Simulation summary

RPBE on rescaled r2SCAN geometries run on RhSi (Pnma), C trapped at a vacancy of Si (remark: not checked against measurements) finished: base-10 logarithm of the number of vacancies per host atom needed to bind half of the carbon atoms at 100 °C = -26.1, base-10 logarithm of the number of vacancies per host atom needed to bind half of the carbon atoms at 400 °C = -14.7, base-10 logarithm of the number of vacancies per host atom needed to bind half of the carbon atoms at 800 °C = -9.5